First-principles data

- Ca2SiO4 [Pbam]: SevenNet-0 (machine-learned potential) (remark: without LO-TO splitting) highest zone-center phonon frequency 849 cm⁻¹
- monoclinic SnMgPb2Se4 [P2/m], uniaxial [010] strain of +2.25%: DFT (PBEsol) volume 26.1 Å³ per atom
- Bi2Rh [C2/m]: r2SCAN meta-GGA (remark: doubtful) density of states within about 0.4 eV of the Fermi level 0.677 states/eV per atom
- rhombohedral ordered Ga0.2Al0.8P [R3m], cell parameters taken from GaAl4As5: HSE06 hybrid DFT computed band gap 2.41 eV
- tetragonal CuYOSe [P4/nmm]: MS-PBEl volume 16.5 Å³ per atom
- AuInGe2O6 [R3]: r2SCAN+rVV10 volume 10.6 Å³ per atom
- In3Al2P3As2 [Imm2]: HSE06 hybrid DFT (remark: without LO-TO splitting) highest zone-center phonon frequency 421 cm⁻¹
- Sc3Al2GaN6 [P3m1]: r2SCAN+D3(BJ) lowest optical phonon at the zone centre (negative if imaginary) 79.30 cm⁻¹, mean electronic relative permittivity 5.592, long-wavelength refractive index (mean over directions) 2.365, birefringence (extraordinary less ordinary index) -0.025